We ran r2SCAN on r2SCAN+rVV10 geometries on N in place of O at the 180° domain wall on (010) in polar orthorhombic (Pca21) HfO2 (with the tetragonal pattern kept and the polar layers in register, at -2% biaxial strain across the polar axis, charge -1, defect at (0.25, 0.75, 0.25) of the non-polar parent's cell, 3-fold O site, one defect per 52 Å² of wall, wall moving with oxygen staying in its cation tetrahedron) (remark: not checked against measurements; the wall slides freely from some places; uncorrected for its images' field, which can attract the wall) and found that its highest overall climb for the wall to pass the defect (easier direction) is 0.495 eV and its highest overall climb for the wall to pass the defect (harder direction) is 0.497 eV.

We ran HSE06 on r2SCAN+rVV10 geometries on a pair of B and Sc atoms, each substituting for Ga, at the 180° domain wall on the (21-30) plane of wurtzite GaN (IDB* wall with one kink per 2.5 unit cells, moving by kink propagation, q = 0, defect sites (0.333, 0.667, 0) and (-0.667, -0.333, 0) in the non-polar parent cell, wall area per defect 87 Å²) (remark: not checked against measurements) and found that its highest overall climb for the wall to pass the defect (easier direction) is 1.485 eV, its highest overall climb for the wall to pass the defect (harder direction) is 1.485 eV and its barrier for the same area of wall without the defect is 1.137 eV.

We ran r2SCAN+rVV10 on 180° domain wall on (010) in ferroelectric orthorhombic Pca2_1 Hf0.5Zr0.5O2 with La substituted for Hf at the wall (tetragonal pattern kept, polar layers in register, cations ordered in planes alternating along c, -1% biaxial strain across the polar axis, charge -1, defect at (0, 0, 0) of the non-polar parent cell, one defect per 53 Å² of wall, wall moving with O staying in its cation tetrahedron) (remark: not checked against measurements; the wall slides freely from some places; uncorrected for its images' field, which can attract the wall) and found that its highest overall climb for the wall to pass the defect (easier direction) is 0.423 eV and its highest overall climb for the wall to pass the defect (harder direction) is 0.635 eV.